First-principles data

PBEsol ΔSCF on r2SCAN+rVV10 geometries gives a Cl atom (bonded to Si, and to Hf of the surface) of intact adsorbed SiMe3Cl on amorphous HfO2 with 6.7 F per nm² (coverage 0.84 per nm²) (remark: not checked against measurements; one small patch, and a learned potential made the glass; the surface is metastable, as it has a lower form) a core-level shift (CLS) of Cl 2p3/2 with respect to Cl bound to Si in the free chlorotrimethylsilane molecule of 0.35 eV. B3LYP-D4/C-PCM predicts that the third intermediate in the aqueous oxidation of the Ge-Si bond of Ge(OH)F2-SiH3 (a cluster model of SiGe) by H2O2 (3 further explicit waters, etchant at 1 mol/L, multistep oxidation; at this point: with the bond broken and nothing in its place) has a Ge–Si distance to the leaving group of 5.146 Å. r²SCAN predicts that an O atom (bonded to 2 Ga and 1 Zn; 3.03 Å from the defect) at interstitial H (charge +1; as a hydroxyl; nearest metals Ga at 2.3 Å, Ga at 2.5 Å, Ga at 2.5 Å, Ga at 2.9 Å and Zn at 3.0 Å) in amorphous In-Ga-Zn oxide (In:Ga:Zn = 2:3:1) (remark: such values missed their lab check; a learned potential made the glass; includes a lasting rearrangement of the glass) has a C_Q(¹⁷O) of 5.08 MHz and an electric-field-gradient (EFG) asymmetry η of 0.43. HISS predicts that a near-interface P–H complex (P on the Si site) in HfO2/Si(001) (d = 3.1 Å into Si, interface 1: upper Si(001)/HfO2) (remark: one site in one model; one charge is only metastable; its depth differs with its charge; the same calculation in HSE06 missed its lab check) has a Fermi energy relative to the Si VBM at which charge states +2 and +1 are equally stable of 2.57 eV, a Fermi energy relative to the Si VBM at which charge states +2 and 0 are equally stable of 1.45 eV and a Fermi energy relative to the Si VBM at which charge states 0 and -2 are equally stable of 2.07 eV. r²SCAN gives an O atom (bonded to 1 Ga and 2 Zn; 3.96 Å from the defect) at an O vacancy holding one H (charge -1; as H on metal; the missing O was bonded to 1 In, 1 Ga and 2 Zn; nearest metals In at 1.7 Å, Zn at 2.1 Å, Zn at 2.2 Å, Ga at 2.6 Å and Ga at 3.5 Å) in a-InGaZnO (In:Ga:Zn = 1:1:2) (remark: such values missed their lab check; a learned potential made the glass; metals trap two of the electrons, and in HSE06 such forms are almost never as stable as charge +1) a C_Q(¹⁷O) of 5.13 MHz and an electric-field-gradient (EFG) asymmetry η of 0.28. r2SCAN ΔSCF gives a Zn atom (neighbours O at 1.93, 1.95 and 1.97 Å; H at 1.69 Å; nearest metal Zn at 2.63 Å; 1.69 Å from the defect) at interstitial H (charge -1; as H on metal; nearest metals Zn at 1.7 Å, Zn at 2.0 Å, Zn at 2.4 Å, Zn at 2.5 Å and Zn at 2.9 Å) in Ga-Zn-O in the amorphous phase (Ga:Zn at. ratio 1:5) (remark: not checked against measurements; a learned potential made the glass; usually not the lowest form at this charge; without the cell's charged background, about 0.2 eV higher per unit of positive charge) a Zn 2p core-level shift (CLS) from the mean Zn binding energy in the pristine film of -0.17 eV. r2SCAN on r2SCAN+rVV10 geometries gives the reaction Ga-O + H2O → Ga-OH + H-O of one molecule with one Ga-O bond in InGaZnO4 (amorphous) (lowest located in a site search for this bond type) (remark: barely checked against measurements; a learned potential made the glass; probably about 0.2 eV too low, to judge by coupled cluster on molecules; the search is unsure in glasses with a metal; the molecule may have easier ways to react; a higher saddle may lie on the way) an ETS (vs. free gas + empty glass) of -0.06 eV. RPBE on rescaled r2SCAN geometries gives a freestanding 0.48 nm (110) film of cubic hafnium nitride [Fm-3m, No. 225] (3-atomic-layer-thick film) (remark: not checked against measurements) a per-atom excess energy E_exc vs. bulk (0 K) of 0.763 eV atom⁻¹ and a (E − E_bulk)/A at 0 K (A the nominal surface area) of 2.50 J/m^2. HSE gives an Au dopant on a Mg site (Au_{Mg}) in orthorhombic MgZnO2 (magnesium zinc oxide) [Pmc21, No. 26] (chemically ordered alloy) (remark: not converged with the cell's size; spin-orbit coupling matters here, and is left out; less sure for a partly filled d or f shell; the host's gap may be too narrow) a (2+/1+) defect level above the top of the valence band of 0.87 eV and a (2+/1+) defect level below the bottom of the conduction band of 3.00 eV. ωB97X-D3(BJ) gives the vapor-phase conversion of PtCl2(CO) into PtH(SiCl3)Cl2(CO) via SiHCl3 oxidative addition (remark: a species has a lower, rearranged form) an entropy change of the reaction at 298 K and 1 bar of -172.8 J/(mol K) and a ΔZPVE from reactants to products of 3.8 kJ mol⁻¹. GGA-PBEsol gives Ca/Ta co-substituted Pca2₁ Hf0.5Zr0.5O2 (Ca on 6.25% of cation sites, Ta on 12.5% of cation sites) (zero stress, one Hf13Zr13Ta4Ca2O64 special quasirandom structure (SQS)) (remark: not checked against measurements) a VRH bulk modulus of 201 GPa and an isotropic aggregate shear modulus, (GV + GR)/2 of 101 GPa. r2SCAN+rVV10 predicts that Mo(CO)6 adsorbed on fluorinated bixbyite In2O3(111), with 3.4 bridging F per nm² (coverage 0.56 per nm², intact) has a shortest adsorbate–surface O–In distance of 2.61 Å, a largest Δr(Mo–C) upon adsorption of -0.032 Å and a largest Δr(C–O) upon adsorption of 0.013 Å. DD-r2SCAN gives a Pb dopant on a Cd site (Pb_{Cd}) in cadmium telluride (total magnetic moment 1 μB for q = +1 and 0 μB for q = 0) a (1+/0) defect level above the top of the valence band of 0.56 eV and a (1+/0) defect level below the bottom of the conduction band of 1.24 eV. rev-vdW-DF2 gives a parallel bilayer of CdI2-type ZnBr2 on HfSe2 sliding from AbC AbC to AbC BcA stacking (sites lettered from the bottom, anions in capitals, strained to a common lattice) (remark: not checked against measurements; sensitive to the choice of valence shells) an E_bind in the AbC AbC stacking of 16.13 meV/Å^2, a ΔE_slide out of AbC AbC stacking of 18.78 meV per unit cell, a ΔEb/A for sliding out of AbC AbC stacking of 1.552 meV/Å^2, an interlayer slip barrier from AbC BcA stacking of 7.21 meV per unit cell and a theoretical interlayer shear strength, sliding out of AbC AbC stacking of 318 MPa. LAK on r2SCAN geometries gives an O atom (bonded to 3 In; 2.96 Å from the defect) at an O vacancy holding two H (charge +2; as one H on metal and a hydroxyl; the missing O was bonded to 1 In and 2 Ga; nearest metals Ga at 1.9 Å, Ga at 2.2 Å, In at 2.8 Å, In at 3.4 Å and In at 3.5 Å) in amorphous In-Ga-Zn oxide (In:Ga:Zn = 3:1:1) (remark: such values missed their lab check; a learned potential made the glass) a C_Q(¹⁷O) of 4.83 MHz. BEEF-vdW on rev-vdW-DF2 geometries gives an ordered monolayer of the silanetriol C18H40O3Si (O-H* + R-Si(OH)3 → O-Si(OH)2R* + H2O, R = octadecyl) on Si(111), with one OH on each top Si atom (remark: this kind of calculation missed its lab check; the silanes aren't cross-linked) an optimal packing density in terms of energy per molecule, comparing 3.13 and 3.91 of 3.13 molecules/nm². r2SCAN+rVV10 on rev-vdW-DF2 geometries predicts that an ordered monolayer of the phosphonic acid C12H11O3P (R-PO(OH)2 → RPO3H* + ½ H2, R = biphenyl-4-yl) on adsorbate-free Ta(110) surface (remark: not checked against measurements; a small difference, which magnifies errors) has a ΔE per added molecule (3.72 → 4.35 molecules/nm², ΔE < 0 favorable) of -3.2 eV. DD-PBE0 on HSE06 geometries gives the Li–Ga complex (Li_{Al}–Ga_{Al}) in aluminum nitride (charge 0, spin 1, about Cs symmetry, nucleus: N with 3 Al at 1.89 to 1.92 Å and 1 Li at 2.21 Å, with the most spin) an a_iso(¹⁴N) of 9.87 MHz, a dipolar hyperfine coupling T of ¹⁴N (A∥ = A_iso + 2T) of 17.4 MHz, an e²Qq/h (¹⁴N) of 5.56 MHz and a net unpaired spin inside the atomic Voronoi polyhedron of 0.748 electrons. GGA-PBEsol predicts that the band of the Hf-O stretch of OH bonded to Hf (mixed with the bend of OH bonded to Hf; the 2nd highest in wavenumber of 3 such; one mode per cell) at the reacting site before the step Hf-O-H* + GaMe3 → Hf-O-GaMe2* + CH4 (earlier: HfCl4 binds at O-H and loses Cl as HCl, then H2O replaces the grafted group's Cl with OH, releasing HCl (three times)) on low-cristobalite SiO2(101) (single-silanol coverage: 4.9 nm⁻²) (cell covering 1.6 square nanometres) (remark: such values missed their lab check in r2SCAN+rVV10; less sure, as it couples to atoms that were held) has a vibrational frequency in the harmonic approximation of 617 cm⁻¹. RPBE//rev-vdW-DF2 gives the reaction CHNC* → CH* + CN* on Pt(111) (remark: not checked against measurements) a ΔE_rxn (species adsorbed separately) of -0.33 eV. HSE06 ΔSCF predicts that an O atom (bonded to 3 Al at 1.82 to 1.88 Å; 4.3 Å from the defect's centre; 4.4 Å into the amorphous Al2O3 from the interface at the N face (000-1) of GaN) at interstitial H (charge +1; 2.6 Å into the amorphous Al2O3 from the interface at the Ga face (0001) of GaN) in a stack of Al2O3/GaN(0001) interface (remark: atoms' shifts narrowly missed their lab check; one small model of the interface; the glass has partly ordered) has an O 1s binding energy shift relative to the average inside the defect-free amorphous Al2O3 of 0.28 eV. r2SCAN on HSE06 geometries predicts that the Te–O complex (Te_{P}–O_{P}) in gallium phosphide (charge +1, spin 1/2, about C1 symmetry, nucleus: Ga with 1 O at 1.95 Å, 2 P at 2.34 to 2.37 Å and 1 Te at 2.67 Å, 3.76 Å from the atom with the most spin) (remark: this charge is never the stable one) has a net unpaired spin inside the atomic Voronoi polyhedron of 0.033 electrons. r²SCAN predicts that a Sn dopant on a La site (Sn_{La}) in A-lanthanum oxide (total magnetization (μB): 0 for q = +1, 1 for q = 0, metastable minimum for q = 0) (remark: one charge is never the lowest (negative U); the carrier changes its orbital on the way; one vibration describes it poorly; the host also self-traps holes; such barriers missed their lab check, and real ones can be far lower) has a height of the crossing point above the initial-state minimum in the configuration coordinate diagram, hole capture at q = 0 of 0.26 eV. RPBE//rev-vdW-DF2 predicts that the reaction 3 Hf(N(CH3)2)3Cp(g) + 4 (CH3)2NNH2(g) → Hf3N4(s) + 3 CpH(g) + 3 HN(CH3)2(g) + CH3NCH2(g) + 9/2 C2H4(g) + 9 HCN(g) + 15 H2(g) (remark: this method missed its lab check, putting depositions too far uphill) has a ΔE_elec of reaction of 13.37 eV, a free energy change of the reaction at 200 °C, 1 bar of each gas of -10.06 eV, a free energy change of the reaction at 300 °C, 1 bar of each gas of -14.02 eV and a free energy change of the reaction at 400 °C, 1 bar of each gas of -17.99 eV.